compound & symmetry & case & method & result \\
\hline
Sc2RhPd & P4/mmm & (110) surface, 6.8 Å film & r²SCAN & mean distance to the nearest neighbour 2.729 Å; distance between the film's outermost nuclei 4.616 Å; shortest distance between two atoms 2.635 Å \\
BW₃(010) surface & Cmcm & 13.8 Å thin film & r²SCAN & mean distance to the nearest neighbour 2.319 Å; distance between the film's outermost nuclei 12.26 Å; shortest distance between two atoms 2.258 Å \\
O₂ScSn(112̄0) surface & R3̄m & 9.6 Å thin film & r²SCAN & mean distance to the nearest neighbour 2.085 Å; distance between the film's outermost nuclei 7.841 Å; shortest distance between two atoms 1.990 Å \\
AgCuHgSiS4 & I-4 & (100) surface, 5.5 Å film & r²SCAN & mean distance to the nearest neighbour 2.199 Å; distance between the film's outermost nuclei 5.764 Å; shortest distance between two atoms 2.050 Å \\
InSc₂Se(112̄0) surface & P6₃/mmc & 3.6 Å thin film & r²SCAN & mean distance to the nearest neighbour 2.698 Å; distance between the film's outermost nuclei 2.499 Å; shortest distance between two atoms 2.646 Å \\
ilmenite-type CaO₃Sn(112̄0) surface & - & 5.5 Å thin film & HSE & mean distance to the nearest neighbour 2.046 Å; distance between the film's outermost nuclei 4.651 Å; shortest distance between two atoms 1.960 Å \\
ScNi2B2C & I4/mmm & (100) surface, 6.7 Å film & r²SCAN & mean distance to the nearest neighbour 1.791 Å; distance between the film's outermost nuclei 5.168 Å; shortest distance between two atoms 1.447 Å \\
TaSnS4 & C2/m & sheet, 2 layers & rVV10 & mean distance to the nearest neighbour 2.499 Å; height between the outermost atoms 8.655 Å; mean spacing of the layers 5.724 Å \\
Pb₄Se₂SnTe₃(100) surface & I4mm & 4.4 Å thin film & HSE & mean distance to the nearest neighbour 2.908 Å; distance between the film's outermost nuclei 4.125 Å; shortest distance between two atoms 2.815 Å \\
CoCuIn₃(112̄0) surface & P3m1 & 4.4 Å thin film & r²SCAN & mean distance to the nearest neighbour 2.596 Å; distance between the film's outermost nuclei 2.946 Å; shortest distance between two atoms 2.569 Å \\
GeSi₂Ti₂V(010) surface & Cmmm & 12.8 Å thin film & r²SCAN & mean distance to the nearest neighbour 2.558 Å; distance between the film's outermost nuclei 11.18 Å; shortest distance between two atoms 2.500 Å \\
CaNiO₃(112̄0) surface & R3̄c & 8.0 Å thin film & r²SCAN & mean distance to the nearest neighbour 1.914 Å; distance between the film's outermost nuclei 7.229 Å; shortest distance between two atoms 1.755 Å \\
B₄CrW₃(100) surface & Imm2 & 7.7 Å thin film & r²SCAN & mean distance to the nearest neighbour 2.024 Å; distance between the film's outermost nuclei 6.139 Å; shortest distance between two atoms 1.769 Å \\
In2Ga2N3As & R3m & (11-20) surface, 3.5 Å film & r²SCAN & mean distance to the nearest neighbour 1.965 Å; distance between the film's outermost nuclei 3.130 Å; shortest distance between two atoms 1.836 Å \\
GeMnTa(101̄0) surface & P6̄2m & 5.6 Å thin film & GGA-PBEsol & mean distance to the nearest neighbour 2.501 Å; distance between the film's outermost nuclei 4.105 Å; shortest distance between two atoms 2.383 Å \\
C₅Ta₂Zr₃ & - & thin (100)-oriented layer, around 14 Å thick, {211} surface in the parent cubic setting, substitutional Mo on the outermost Ta sites & GGA-PBEsol & mean distance to the nearest neighbour 2.163 Å; height between the outermost atoms 12.77 Å; distance from a replaced site to the nearest atom of the rest of the film 1.962 Å \\
CaSb & P63/mmc & (10-10) surface, 16.4 Å film & r²SCAN & mean distance to the nearest neighbour 3.057 Å; distance between the film's outermost nuclei 14.37 Å; shortest distance between two atoms 2.872 Å \\
MoSeTe & P6₃mc & two-dimensional structure, 4L & rev-vdW-DF2 & mean distance to the nearest neighbour 2.610 Å; height between the outermost atoms 23.77 Å; mean spacing of the layers 6.759 Å \\
Al₂GaPSb₂(100) surface & Imm2 & 10.5 Å thin film & HSE & mean distance to the nearest neighbour 2.453 Å; distance between the film's outermost nuclei 9.043 Å; shortest distance between two atoms 2.313 Å \\
MgHgSe2 & I-42d & (110) surface, 6.4 Å film & HSE & mean distance to the nearest neighbour 2.544 Å; distance between the film's outermost nuclei 4.699 Å; shortest distance between two atoms 2.512 Å \\
NbAu2 & P6/mmm & (10-10) surface, 16.0 Å film & r²SCAN & mean distance to the nearest neighbour 2.714 Å; distance between the film's outermost nuclei 14.88 Å; shortest distance between two atoms 2.685 Å \\
BrCl₅Cs₂Os(100) surface & I4mm & 3.6 Å thin film & r²SCAN & mean distance to the nearest neighbour 2.616 Å; distance between the film's outermost nuclei 3.327 Å; shortest distance between two atoms 2.346 Å \\
Al₂Cu₃Ti(101̄0) surface & P6₃/mmc & 7.1 Å thin film & r²SCAN & mean distance to the nearest neighbour 2.465 Å; distance between the film's outermost nuclei 5.887 Å; shortest distance between two atoms 2.400 Å \\
Ga2AlN2As & Imm2 & (100) surface, 5.1 Å film & r²SCAN & mean distance to the nearest neighbour 1.990 Å; distance between the film's outermost nuclei 4.530 Å; shortest distance between two atoms 1.871 Å \\
GeO₄Ti & - & thin (100)-oriented layer, thickness t ≈ 9 Å (ordered-cell indices), Nb substitution at the outermost Ti sites & GGA-PBEsol & mean distance to the nearest neighbour 1.870 Å; height between the outermost atoms 8.949 Å; distance from a replaced site to the nearest atom of the rest of the film 1.848 Å \\
CoGeLaN(100) surface & P4/nmm & 7.6 Å thin film & r²SCAN & mean distance to the nearest neighbour 2.133 Å; distance between the film's outermost nuclei 6.198 Å; shortest distance between two atoms 1.942 Å \\
AuInSc(101̄0) surface & P6̄2m & 11.0 Å thin film & r²SCAN & mean distance to the nearest neighbour 2.831 Å; distance between the film's outermost nuclei 10.04 Å; shortest distance between two atoms 2.751 Å \\
GdPd₂Si(001) surface & Pnma & 8.3 Å thin film & GGA-PBEsol & mean distance to the nearest neighbour 2.548 Å; distance between the film's outermost nuclei 6.807 Å; shortest distance between two atoms 2.364 Å \\
In3GaP4 & I-42m & (100) surface, 11.5 Å film & HSE & mean distance to the nearest neighbour 2.448 Å; distance between the film's outermost nuclei 11.48 Å; shortest distance between two atoms 2.263 Å \\
Rb2TiCl4Br2 & I4/mmm & (101) surface, 11.7 Å film & HSE & mean distance to the nearest neighbour 2.632 Å; distance between the film's outermost nuclei 9.170 Å; shortest distance between two atoms 2.317 Å \\
Nb2MoCo & P4/mmm & (110) surface, 6.7 Å film & GGA-PBEsol & mean distance to the nearest neighbour 2.603 Å; distance between the film's outermost nuclei 4.415 Å; shortest distance between two atoms 2.461 Å \\
CuPd₂Zr & - & thin (100)-oriented layer, film thickness ca. 8 Å, Miller indices {110} in the underlying tetragonal lattice, Ag substitution at the outermost Cu positions & GGA-PBEsol & mean distance to the nearest neighbour 2.728 Å; height between the outermost atoms 6.465 Å; distance from a replaced site to the nearest atom of the rest of the film 2.866 Å \\